First-principles data

NdAlH6 (R-3m), (11-20)-oriented surface, t_film = 15.7 Å; PBEsol+SOC (remark: doubtful: differences from other cells or methods may come from unequal k-meshes, smearings or other settings); maximum on-site orbital magnetic moment (absolute value) 1.740 μB
wurtzite GaAs (P63mc), Ni substituting for Ga, 1 in 18; PBEsol+SOC; maximum on-site orbital magnetic moment (absolute value) 0.037 μB